DFT results

WAl<sub>5</sub> (R-3c) by r²SCAN -> energy of formation -0.2 eV per atom
Ca<sub>2</sub>PbFeCl<sub>8</sub> (P2/m) by r²SCAN+U+rVV10 -> nearest neighbours (Fe–Cl) 2.48 Å, nearest neighbours (Ca–Cl) 2.72 Å, nearest neighbours (Pb–Cl) 2.84 Å
LiAc<sub>3</sub>Mn<sub>2</sub>O<sub>9</sub> (P-3m1) by HSE -> sizes of the largest moments within atomic spheres (Mn) 2.54 μB
Ca2Cu2In (Cmmm) by r²SCAN -> states at the Fermi level per eV per atom of its element (Ca 3d) 0.46, states at the Fermi level per eV per atom of its element (Cu 3d) 0.071, states at the Fermi level per eV per atom of its element (In 5s) 0.042, states at the Fermi level per eV per atom of its element (In 5p) 0.90
K<sub>3</sub>Bi<sub>3</sub>MnSe<sub>8</sub> (R-3m) by r²SCAN+rVV10 -> band centre from the valence band top (filled shells, Mn 3d) -3.23 eV, electrons per atom (filled shells, Se 4p) 4.7, band centre from the valence band top (filled shells, Se 4p) -2.01 eV
Rb3CuSe2 (R-3c) by r²SCAN+rVV10 shifted to the HSE06 gap -> onset of direct absorption at 1 per μm 3.70 eV, calculated onset above band gap 0.85 eV, onset of direct absorption at 10 per μm 4.10 eV, direct absorption at 589 nm 0.00 per μm, efficiency of an ideal solar cell 0.5 μm thick by direct absorption 1.1 %
Ag5Au2Bi (Immm) by r²SCAN -> interband ε2 (0.5 eV) 87, interband ε2 (0.75 eV) 54, interband ε2 (1 eV) 46, interband ε2 (1.25 eV) 31, interband ε2 (1.5 eV) 21, interband ε2 (2 eV) 14
RbNa<sub>2</sub>TaSe<sub>4</sub> (I-42m) by r²SCAN+rVV10 -> elastic constant (C11) 45.1 GPa, elastic constant (C12) 17.5 GPa, elastic constant (C13) 12.7 GPa, elastic constant (C33) 25.4 GPa, elastic constant (C44) 5.9 GPa, elastic constant (C66) 0.1 GPa
SrPd<sub>2</sub>SbAs (I4/mmm) by r²SCAN -> volume 22 Å³ per atom
TiTaSe<sub>4</sub> (P2/m) by r²SCAN+rVV10 -> field gradient Vzz (Ti) -3.13 ×10²¹ V/m², field gradient's asymmetry (Ti) 0.24, quadrupole coupling size (Ti) 18.7 MHz, highest NQR line (Ti) 3.98 MHz, field gradient Vzz (Ta) -15.4 ×10²¹ V/m², field gradient's asymmetry (Ta) 0.26
TiBe (Pm-3m) by r²SCAN -> shear modulus 82.9 GPa, Young's modulus 205 GPa, Poisson ratio 0.24, density 3.76 g/cm³, hydrostatic bulk modulus 130 GPa, universal anisotropy index 1.2
TaPt<sub>3</sub> (P6<sub>3</sub>/mmc) by r²SCAN -> energy of formation -0.7 eV per atom
RbTiTe<sub>2</sub> (C2/c) by r²SCAN+rVV10 shifted to the HSE06 gap -> refractive index at long wavelengths 2.37, electronic permittivity 5.64, refractive index at 589 nm 2.73, birefringence at long wavelengths 0.384, birefringence at 589 nm 0.793, onset of direct absorption at 1 per μm 2.26 eV
RbPaCl14 (P1) by r²SCAN+rVV10 -> mean Bader charge (Rb) 0.89 e, mean Bader charge (Pa) 2.66 e, mean Bader charge (Cl) -0.25 e
FeIr<sub>2</sub>Pt (P2/m) by r²SCAN -> mean Bader basin volume (Fe) 9.7 Å³, mean Bader basin volume (Ir) 15.4 Å³, mean Bader basin volume (Pt) 15.8 Å³
Hf2VRu5B2 (P4/mbm) by r²SCAN -> states at Fermi level with spin-orbit coupling 0.32 per eV per atom, cohesive energy with spin-orbit coupling 6.68 eV/atom